First-principles data

Formula & Space group & Case & Method & Remark & Valence band maximum below the vacuum level [eV] \\
\hline
(010) orthorhombic InN$_{6}$Sc$_{2}$Y$_{3}$ surface & No. 65 & 7.1 Å thick layer & r²SCAN+D3(BJ)-ATM & - & 3.42 \\
(100) orthorhombic GaIn$_{4}$P$_{4}$Sb surface & No. 44 & 6.3 Å thick layer & HSE06 & - & 4.85 \\
(010) orthorhombic Cd$_{2}$Hg$_{3}$S$_{3}$Se$_{2}$ surface & No. 44 & 6.3 Å thick layer & SOGGA & - & 5.34 \\
TiCl$_{2}$ (titanium dichloride) & - & titanium-site vanadium in a sheet, substituted fraction x = 1/12 & HSE06 & doubtful & 4.63 \\
(100) tetragonal Ag$_{2}$O$_{4}$SiZn surface & No. 82 & 4.9 Å thick layer & PBEsol & - & 5.55 \\
(100) orthorhombic CaClCs$_{2}$I$_{3}$ surface & No. 71 & 10.7 Å thick layer & r²SCAN & - & 5.61 \\
orthorhombic INbO$_{2}$ & No. 62 & atomically thin sheet, 1L & TASK & - & 5.99 \\
(11$\bar{2}$0) rhombohedral CaLa$_{2}$O$_{6}$Zr surface & No. 148 & 11.9 Å thick layer & PBEsol & - & 5.35 \\